Simulation summary

## MgRh3In2 (space group P-3m1), (10-10) surface, 11.6 Å film
DFT-PBEsol results
γ_surf: 2.0 J/m2

## Cu4Al3 (space group R3m), (11-20) surface, 5.4 Å film
OFR2 results
remark: doubtful: it includes the strain energy of another functional's geometry
γ_surf: 1.3 J/m2

## (010) orthorhombic As2SSc3 surface (space group Immm), film thickness 10.7 Å
HSE03 results
remark: doubtful: it includes the strain energy of another functional's geometry
γ_surf: 0.6 J/m2

## (101) tetragonal Al8Si surface (space group I4/mmm), film thickness 10.8 Å
HSE12 results
remark: doubtful: it includes the strain energy of another functional's geometry
γ_surf: 1.0 J/m2

## (001) rock-salt neptunium monoarsenide surface, film thickness 5.7 Å
optPBE-vdW results
γ_surf: 0.9 J/m2

## ZnGaAsS (space group R3m), (11-20) surface, 17.6 Å film
DFT-HSE06 results
γ_surf: 0.5 J/m2

## HfTaVC2 (space group R3m), (11-20) surface, 6.2 Å film
r²SCAN+D3(BJ)-ATM results
γ_surf: 3.5 J/m2

## (10-10) hexagonal Laves phase LuRe2 surface, film thickness 13.8 Å
DFT-HSE06 results
remark: doubtful: it includes the strain energy of another functional's geometry
γ_surf: 2.5 J/m2

## (100) monoclinic CuIrS2 surface (space group P2/m), film thickness 17.7 Å
DFT-r2SCAN results
γ_surf: 0.9 J/m2

## Ag3Cd2BiO6 (space group C2/m), (010) surface, 10.1 Å film
DFT-r2SCAN results
γ_surf: 0.6 J/m2

## (10-10) hexagonal LaPdSn surface (space group P-62m), film thickness 6.6 Å
r²SCAN+SOC results
γ_surf: 1.1 J/m2

## (11-20) hexagonal AgBiYb surface (space group P63mc), film thickness 9.6 Å
MACE-MPA-0 (machine-learned potential) results
γ_surf: 0.6 J/m2

## La6CN2 (space group P-1), (110) surface, 6.2 Å film
DFT-r2SCAN results
remark: doubtful: it includes the strain energy of another functional's geometry
γ_surf: 0.8 J/m2

## Ba2In6Sn (space group P-3m1), (10-10) surface, 11.7 Å film
DFT-r2SCAN results
γ_surf: 0.4 J/m2

## (10-10) D019 Co3Ti surface (space group P63/mmc), film thickness 8.7 Å
MACE-MPA-0 (machine-learned potential) results
γ_surf: 2.3 J/m2

## Pt5In2 (space group Cccm), (110) surface, 11.9 Å film
r²SCAN+SOC results
remark: doubtful: it includes the strain energy of another functional's geometry
γ_surf: 1.3 J/m2